formula	space group	system	method	remark	result	observed
simple cubic As	-	-	DFT-PBEsol	-	electronic DOS in a window of about ±0.4 eV centered on the Fermi energy 0.411 states/eV per atom; Voigt–Reuss–Hill shear modulus 40.14 GPa; Young's modulus (Voigt–Reuss–Hill average) 104.6 GPa; second-order elastic constant C$_{11}$ 194.6 GPa; second-order elastic constant C$_{12}$ 35.56 GPa; second-order elastic constant C$_{44}$ 24.45 GPa	As (R-3m): Young's modulus 75.8 GPa
rocksalt ZrP	-	neutral vacant Zr site, 32-atom host supercell	BLYP	-	electronic DOS in a window of about ±0.4 eV centered on the Fermi energy 0.464 states/eV per atom	-
monoclinic V$_{2}$W$_{2}$S$_{7}$Se	Pm	-	LDA+SOC	doubtful	electronic DOS in a window of about ±0.4 eV centered on the Fermi energy 0.466 states/eV per atom	-
trigonal HfZrSe$_{2}$Te$_{2}$	P$\bar{3}$m1	In dopant on a Hf site, 1-in-4 replacement	DFT (LDA)	-	electronic DOS in a window of about ±0.4 eV centered on the Fermi energy 0.275 states/eV per atom	-
rhombohedral ordered Ta$_{0.8}$Nb$_{0.2}$C	R$\bar{3}$m	W dopant on a Ta site (site 1 of 2), W doping level: 25%	DFT-PBEsol	-	electronic DOS in a window of about ±0.4 eV centered on the Fermi energy 0.360 states/eV per atom	-
monoclinic TlGaAl$_{2}$	P2/m	-	DFT-PBEsol	-	electronic DOS in a window of about ±0.4 eV centered on the Fermi energy 0.436 states/eV per atom	-
NiAg2Al3	P4/mmm	-	WC	-	electronic DOS in a window of about ±0.4 eV centered on the Fermi energy 0.280 states/eV per atom	-
maldonite (Au$_{2}$Bi)	-	Sb dopant on a Bi site, 1-in-8 replacement	DFT (r2SCAN)	doubtful	electronic DOS in a window of about ±0.4 eV centered on the Fermi energy 0.211 states/eV per atom	-